DFT results

hybrid DFT (HSE06) predicts that an adatom of Cr on free-standing monolayer 1T-SnS2 (remark: a further charge may be stable) has a most positive stable charge state of 2 e and a most negative stable charge state of 0.00 e. r2SCAN+rVV10 predicts that the band of the symmetric C-H stretch of CH2 bonded to C and three Mo (one mode per cell) at the reacting site before the step Et* + H* → C2H6 (earlier: C2H6 dissociates at a bond to H) on adsorbate-free Mo(110) (1.1 nm² cell) has an average bond length for the stretching mode of 1.126 Å and a Cartesian IFC between the bonded atoms in the bond direction of 22.3 eV/Å².